[PBEsol] orthorhombic cobalt nickel boride (CoNiB) (Fmmm), (1 1 0) surface plane, 3.6 Å film: near-Fermi-level density of states (DOS, window half-width ≈ 0.2 eV) = 1.092 states/eV per atom, spin polarisation near the Fermi level = -56.05 %, largest local magnetic moment (spin contribution) = 1.199 μB
[PBEsol] rhombohedral scandium indium nitride (Sc3InN4) (R-3m): mean atomic volume = 11.5 Å3/atom
[PW91] cubic IrAl3 intermetallic (Pm-3m), point defect Mn(Ir), 1 in 8: near-Fermi-level density of states (DOS, window half-width ≈ 0.4 eV) = 0.338 states/eV per atom, spin polarisation near the Fermi level = -13.15 %, net magnetic moment of the simulation cell (spin only) = 2.138 μB, largest local magnetic moment (spin contribution) = 2.251 μB
[PBE+D3(BJ)] orthorhombic Be2ZnCdSe3Te (Pmm2) (remark: doubtful: it includes the strain energy of another functional's geometry): ΔH_mix relative to Be2Cd2Se3Te (Pmm2) and Be2Zn2Se3Te (Pmm2) = 8.000 meV atom⁻¹
[LDA] Ge3Si3C2 (R3m): near-Fermi-level density of states (DOS, window half-width ≈ 0.4 eV) = 0.141 states/eV per atom
[PBEsol] orthorhombic titanium nickel sulfide (TiNiS2) (Imm2) (remark: doubtful): near-Fermi-level density of states (DOS, window half-width ≈ 0.2 eV) = 0.331 states/eV per atom
[PET-MAD-S 1.6+D3(BJ) (machine-learned potential)] monoclinic yttrium lutetium chloride (YLuCl6) (C2): mean atomic volume = 29.5 Å3/atom
[MACE-MPA-0 (machine-learned potential)] tetragonal cadmium indium oxide (CdIn2O4) (I41/amd), point defect Ga(Cd), 1 in 4: energy of substitution = -0.67 eV
[PBE] trigonal lanthanum lutetium oxide (LaLuO3) (P3m1): static dielectric constant κ = 23.6 [observed: LaLuO3 (perovskite, Pnma): static permittivity 22 (single crystal)]
[HSE06@PBE] monoclinic Hf3SSe5 (Cm), free-standing 2D crystal, 1 layer: computed VBM–CBM gap = 1.38 eV
[PBE] monoclinic zirconium titanium nitride (ZrTi5N6) (C2/m), (1 0 0) surface plane, 19.5 Å film: near-Fermi-level density of states (DOS, window half-width ≈ 0.2 eV) = 0.458 states/eV per atom
[mBJ] pyrophanite (MnTiO3), neutral point defect Ti(Mn), 40-atom cell: computed energy gap between occupied and unoccupied states = 0.000 eV
[revPBE] W(1 1 0) surface, 4.5 Å film (remark: doubtful: it includes the strain energy of another functional's geometry): surface energy σ = 2.97 J m-2 [observed: W (Im-3m): mean surface energy 2.8 J/m² (crystal-vapor)]
[PBE] orthorhombic hafnium titanium nitride (HfTiN) (Cmmm), (0 1 0) surface plane, 11.2 Å film: near-Fermi-level density of states (DOS, window half-width ≈ 0.2 eV) = 0.821 states/eV per atom
[PBE] Fe2P-type Pt2Ge: near-Fermi-level density of states (DOS, window half-width ≈ 0.4 eV) = 0.232 states/eV per atom
[PBEsol] tetragonal cesium silver fluoride (CsAgF3) (I4/mcm), point defect Rb(Cs), 1 in 6: near-Fermi-level density of states (DOS, window half-width ≈ 0.4 eV) = 0.246 states/eV per atom
[PBE] tetragonal Na2SeO(1 1 0) surface (P4/mmm), 4.1 Å film: surface energy σ = 0.33 J m-2
[PBE] wurtzite AlP(11-20) surface (P63mc), 11.7 Å film: VBM depth below vacuum = 5.77 eV
[PBEsol] monoclinic In4SbAs3 (Cm): computed VBM–CBM gap = 0.00 eV
[PBEsol] monoclinic potassium sodium nitride (K2NaN9) (C2/m): mean high-frequency relative permittivity = 2.284, n_avg (long-wavelength limit, mean over directions) = 1.511
[PBE] rhombohedral cadmium tin phosphide (CdSnP2) (R3m), point defect Sb(Sn), 1 in 7: energy of substitution = 0.87 eV
[PBEsol] Cu2GeTe3 (Imm2), (100) surface, 6.4 Å film: mean nearest-neighbour distance = 2.512 Å, vertical distance between the film's topmost and bottommost nuclei = 4.741 Å, shortest nearest-neighbor distance = 2.479 Å
[HSE06] magnesium oxide (MgO): computed largest gap near EF = 6.482 eV, computed energy gap between occupied and unoccupied states = 6.482 eV [observed: band gap 8.0 eV (rock-salt, approximate value)]
[PBE] MgY2Te4 (P-6m2): lattice constant a = 5.225 Å, c-axis lattice parameter = 12.09 Å
[PET-OMat-S (machine-learned potential)] orthorhombic WMoGe2Si2 (Amm2): lowest Γ-point phonon frequency excluding acoustic modes (imaginary reported as negative) = 140.5 cm⁻¹
[PBE+D3(BJ)] orthorhombic Mo2SSe3 (Pmn21), point defect As(Se) (site 1 of 3), 1 in 12: lattice constant a = 3.253 Å, b-axis lattice constant = 5.632 Å, c-axis lattice parameter = 12.33 Å, ⟨d⟩ from the doped site to its 3 NNs = 2.523 Å, per-atom volume change ΔV/V0 = -1.283 %
[AM05] orthorhombic Ga3P2N (Cmc21) (remark: doubtful: it includes the strain energy of another functional's geometry): ΔH_mix relative to GaN (P63mc) and GaP (P63mc) = 90.23 meV atom⁻¹
[PBE] tetragonal HfZrGe2O8 (I-4), neutral point defect V(Ge) (site 1 of 2), 24-atom cell: net magnetic moment of the simulation cell (spin only) = 4 μB, largest local magnetic moment (spin contribution) = 0.795 μB
[PET-OMat-S (machine-learned potential)] GeCSi6 (Cm), (010) surface, 9.3 Å film: surface energy σ = 1.24 J m-2
[SevenNet-l3i5 (machine-learned potential)] RuIr6 (C2/m), neutral Ir vacancy (next to 9 Ir and 3 Ru), 28-atom cell, Ru-rich: defect formation enthalpy ΔHf = 1.31 eV
[PBE+D3] hexagonal Cs3OI (P63/mmc): computed VBM–CBM gap = 1.55 eV
[r²SCANh] HfZrTi2O8 (I-4), neutral Ti vacancy (site 1 of 2), 24-atom cell: computed largest gap near EF = 2.142 eV, computed energy gap between occupied and unoccupied states = 1.649 eV, net magnetic moment of the simulation cell (spin only) = 4 μB, largest local magnetic moment (spin contribution) = 0.750 μB